Computed values

Rb2LiRhH6 (P-3m1), (11-20) surface, 5.9 Å film | TM (remark: doubtful: it includes the strain energy of another functional's geometry) | E_surf 0.34 J/m^2
cubic AgTlVF6 (F-43m, #216), neutral Tl monovacancy (v_Tl), 36-atom cell | r2SCAN meta-GGA | electronic density of states near the Fermi level (within about 0.4 eV) 0.359 states/eV per atom | spin polarization near E_F 99.86 % | net spin magnetisation per cell 3 μ_B | largest local spin magnetic moment μ_spin 0.784 μ_B
cubic Cs2LiYI6 (Fm-3m, #225), neutral Cs monovacancy (V_Cs), 40-atom cell | DFT-LDA (remark: doubtful) | net spin magnetisation per cell 0.001 μ_B | largest local spin magnetic moment μ_spin 0.000 μ_B
rhombohedral Na3InCl6 (R-3, #148), Te substitutional on Cl (Te_Cl), 1 in 18 | HSE06 hybrid DFT | substitution energy E_sub 2.98 eV
hexagonal Ru3Ga (P6_3/mmc, #194) | HISS | computed E_g 0.00 eV
monoclinic InAl3As3Sb (Pm, #6), Sn substitutional on Al (Sn_Al) (next to 4 As), 1 in 12 | DFT (PBEsol) | computed width of the largest electronic gap close to E_F 0.438 eV | computed energy of the lowest unoccupied state relative to the highest occupied state 0.000 eV
tetragonal K2TlVSe4 (I-42m, #121) | DFT (PBEsol) | heat of formation -0.83 eV/atom
orthorhombic LaGe5 (Immm, #71), neutral O at an interstitial site (O_i), 24-atom cell | HISS | electronic density of states near the Fermi level (within about 0.4 eV) 0.314 states/eV per atom
cubic Pt3In8Ga (111) (Pm-3m, #221), 3.7 Å film | HSE06 hybrid DFT | work function 4.07 eV
tetragonal Cu2InAlTe4 (100) (I-4, #82), 12.2 Å film | r2SCAN meta-GGA | E_surf 0.61 J/m^2
tetragonal NiCu4 (101) (I4/mmm, #139), 7.4 Å film | r2SCAN+rVV10 | electronic density of states near the Fermi level (within about 0.2 eV) 0.621 states/eV per atom
hexagonal U2ReAl3 (P6_3/mmc, #194) | PBEsol+SOC | electronic density of states near the Fermi level (within about 0.4 eV) 1.733 states/eV per atom | largest local spin magnetic moment μ_spin 1.439 μ_B | max. abs. orbital moment on a single atom 0.930 μ_B
Ba2LaTaO6 (R-3), Sr substituting for Ta, 1 in 4 | r2SCAN+D3(BJ)-ATM | net spin magnetisation per cell 3 μ_B | largest local spin magnetic moment μ_spin 0.415 μ_B
trigonal Cd2SeTe (P3m1, #156), S substitutional on Te (S_Te), 1 in 9 | r2SCAN meta-GGA | computed width of the largest electronic gap close to E_F 0.752 eV | computed energy of the lowest unoccupied state relative to the highest occupied state 0.752 eV
tetragonal LaAu4 (001) (I4/mmm, #139), 9.7 Å film | HSE06 hybrid DFT | electronic density of states near the Fermi level (within about 0.2 eV) 0.297 states/eV per atom
Ba3Al2Sn2 (Immm) | OFR2 | electronic density of states near the Fermi level (within about 0.2 eV) 0.355 states/eV per atom
Co7Ge (Pmm2), neutral Co-on-Ge antisite, 32-atom cell, Ge-rich | r2SCAN+rVV10 | formation enthalpy 0.03 eV
monoclinic HfW3Mo4N8 (Pm, #6) | PET-OMAD-S (machine-learned potential) | bulk modulus B_0 332 GPa
trigonal Y2ZrZn3 (P-3m1, #164) | MGGAC | electronic density of states near the Fermi level (within about 0.2 eV) 0.796 states/eV per atom
orthorhombic WSeTe (Pmmn, #59), atomically thin sheet, 1 layer | r2SCAN+rVV10 | CBM depth below vacuum 3.70 eV
4Ha-niobium(IV) selenide, Zn substitutional on Nb (Zn_Nb) (site 2 of 3), 1 in 12 | BEEF-vdW | electronic density of states near the Fermi level (within about 0.4 eV) 0.757 states/eV per atom
orthorhombic Cu3NbS2Te2 (Cmm2, #35), P substitutional on S (P_S), 1 in 8 | r2SCAN+rVV10 | substitution energy E_sub 1.82 eV
ZrSnSe4, atomically thin sheet | HSE06 hybrid DFT | computed width of the largest electronic gap close to E_F 1.188 eV | computed energy of the lowest unoccupied state relative to the highest occupied state 1.188 eV
monoclinic NbOBrI2 (C2, #5) | r2SCAN+D3(BJ) | heat of formation -1.52 eV/atom
trigonal Cs2PbF6 (10-10) (P-3m1, #164), 11.1 Å film | r2SCAN meta-GGA | computed E_g 4.56 eV
hexagonal Pd3Au3Ag (10-10) (P6_3/m, #176), 12.9 Å film | r2SCAN meta-GGA | work function 5.00 eV
hexagonal Zr3CoAl3Sn2 (10-10) (P-62m, #189), 18.1 Å film | r2SCAN+rVV10 | total magnetic moment per atom 0.11 μB/atom
BaZrP2 (R-3m), neutral Zr vacancy, 28-atom cell, from the pure elements | rev-vdW-DF2 (remark: doubtful: it includes the strain energy of another functional's geometry) | formation enthalpy 6.94 eV
Hf3TiS2Se6 (C2/m), sheet, 2 layers | HSE06+D3 | cleavage energy E_cl 0.25 J/m^2
PdNi2 (P-3m1) | DFT (PBEsol) | heat of formation 0.08 eV/atom
tetragonal CaMg4Sn3 (P4/mmm, #123) | r2SCAN meta-GGA | a-axis length 4.730 Å | c lattice constant 9.496 Å
orthorhombic Ta7Mo (Cmmm, #65) | r2SCAN meta-GGA | electronic density of states near the Fermi level (within about 0.4 eV) 1.145 states/eV per atom